Calculated properties

monoclinic Ba6O3NF2 in C2/m; r2SCAN; principal EFG component Vzz at the N site: -0.87 ×10²¹ V/m²; EFG asymmetry parameter η at the N site: 0.27; magnitude of the N quadrupole coupling constant: 0.428 MHz; highest ν_NQR(N): 0.350 MHz; principal EFG component Vzz at the F site: 0.22 ×10²¹ V/m²; EFG asymmetry parameter η at the F site: 0.29
Co2Pd6Cu in Fmmm; r2SCAN; E_f: -0.04 eV/atom
tetragonal Sc2InGe2 in P4/mbm; r2SCAN; Sc 3d orbital occupancy per atom: 1.9; centroid of the occupied Sc 3d PDOS (EF = 0): -2.21 eV; In 5s orbital occupancy per atom: 1.1; centroid of the occupied In 5s PDOS (EF = 0): -6.47 eV; In 5p orbital occupancy per atom: 2.2; centroid of the occupied In 5p PDOS (EF = 0): -4.10 eV
orthorhombic CaIrSn2 in Cmcm; r2SCAN; interband ε2 at 3 eV: 13; interband ε2 at 5 eV: 8.6